DFT results

γ′-Pt₃Al by HISS+SOC → softest optical mode frequency at q = 0 (negative if unstable) 118.4 cm⁻¹
Ga₄AlPN₃Sb in Cm by PET-MAD-S 1.6 (machine-learned potential) → bulk modulus 114 GPa
ordered Sr₀.₅Ca₁.₅Rh₃Mg in R3m by PET-OMat-S (machine-learned potential) → bulk modulus 85 GPa
lanthanum copper germanide La₂Cu₃Ge in Pmm2 by r2SCAN → electron-phonon coupling constant λ 0.482, electron mean free path (EMFP) at 300 K 4.665 nm
SrSeF₆ in C2/m by AM05 (remark: doubtful) → electron effective mass m* 1.32 m_e
indium aluminum phosphide InAl₂P₃ in I4̄m2 by PBEsol → cell volume per atom 21.9 A^3/atom
NbCoSi in F-43m, +4.5% uniaxial strain along [111] by PBEsol (remark: doubtful) → εs 34.7
Rb₂AgZrOF₅ in I4mm by AM05 → ΔHf -2.81 eV per atom